DFT results

MnNiSSe in Pmc21, No. 26 by DFT-PBEsol → distance from selenium to the furthest atom in its first coordination sphere 2.470 angstrom
PbCdSeTe in R3m, No. 160, +1.6% uniaxial strain along [0001] by DFT-r2SCAN (remark: doubtful) → distance from selenium to the furthest atom in its first coordination sphere 3.140 angstrom
indium selenide In6Se7 in P21/m, No. 11, -1.6% uniaxial strain along [010] by DFT-r2SCAN → distance from selenium to the furthest atom in its first coordination sphere 3.159 angstrom, strain averaged over the two transverse directions 0.513 %
gold nickel selenide AuNiSe2 in Amm2, No. 38, at 6 GPa by DFT-PBEsol → distance from selenium to the furthest atom in its first coordination sphere 2.512 angstrom, relative volume variation -7.873 %